First-principles data

Crystal & Symmetry & Case & Functional & E − E(R3̄ order, 40% unlike pairs) [meV per atom] \\
\hline
CaIn2GeO6 & R-3 & R-3 order with 20% unlike pairs & PBEsol & 6.675 \\